Computed values

Formula; Symmetry; System; Theory; Remark; Result; lab value
Ag₃Pd₄; I4/mmm; (101) surface plane, 8.3-Å-thick slab; r2SCAN+D3(BJ)-ATM; -; vacuum work function 4.54 eV; -
TaHf₃S₂Se₆; P2/m; neutral Vac(Se) (next to 1 Hf and 2 Ta), 36 atoms/cell; HSE06+D3(BJ); -; density of states within about 0.4 eV of the Fermi energy 0.193 states/eV per atom; -
BaMo6Te6; P-6; neutral Te vacancy (site 1 of 2), 26-atom cell, from the pure elements; SevenNet-0 (machine-learned potential); -; formation energy E_f 2.18 eV; -
Nb₃CN₂; P-6m2; O(N) (site 2 of 3), 1-in-16 replacement; SevenNet-l3i5 (machine-learned potential); -; ΔE_sub -1.27 eV; -
InAu₃Zr₄; P4/mmm; neutral Vac(Au) (site 2 of 3), 32 atoms/cell; DFT-PBEsol; -; density of states within about 0.4 eV of the Fermi energy 0.956 states/eV per atom; -
SnCs₂Cl₂I₂; I4/mmm; (100) surface plane, 5.5-Å-thick slab; DFT-PBEsol; -; calculated band gap 2.60 eV; bulk SnCs2Cl2I2 (I4/mmm): optical gap 2.62 eV (powder, diffuse reflectance)
OsLaNaH₆; F-43m; Mg(Na), 1-in-8 replacement; DFT (r2SCAN); -; "a-axis length 7.314 Å; ⟨d⟩ from the doped site to its 12 NNs 2.517 Å; volumetric strain based on volume per atom -0.553 %"; -
VCu₂AgSe₄; P-42m; neutral Ag(V), supercell size: 32 atoms, reference: pure elements; optB88-vdW; doubtful: it includes the strain energy of another functional's geometry; formation energy E_f 4.32 eV; -
α-cristobalite SiO2; P41212; (001) surface, 7.0 Å film; DFT (r2SCAN); -; valence band maximum below the vacuum level 8.35 eV; SiO2 (amorphous): ionisation energy 9.4 eV
GaCoRuV; F-43m; -; DFT-PBEsol; -; a-axis length 5.832 Å; -
InY₄S₂; P2₁/m; Sn(In), 1-in-4 replacement; HSE12s; -; density of states within about 0.4 eV of the Fermi energy 0.524 states/eV per atom; -
La2H2Cl3I; P3m1; neutral Cl interstitial, 32-atom cell; HSE12s; -; "calculated maximum gap around the Fermi energy 4.085 eV; calculated E_LUMO − E_HOMO 0.000 eV; total spin magnetic moment of the cell 1 μ_B; highest spin moment of any atom 0.426 μ_B"; -
Rh₇Mo; Fm-3m; neutral Mo(Rh) (next to 2 Mo and 10 Rh), Rh-rich case, periodic cell with 32 atoms; DFT (r2SCAN); -; formation energy E_f 0.39 eV; -
CsHSe; R3m; -; HLE17; -; electron band mass 0.48 m₀; -
titania-II; Pbcn; (110) surface plane, 3.5-Å-thick slab; vdW-DF-C09; -; calculated minimum direct band gap 3.326 eV; bulk TiO2 (anatase, I41/amd): smallest direct gap 3.5 eV
MnV₂Ti₂; I4/mmm; (101) surface plane, 11.8-Å-thick slab; optPBE-vdW; -; density of states within about 0.2 eV of the Fermi energy 1.259 states/eV per atom; -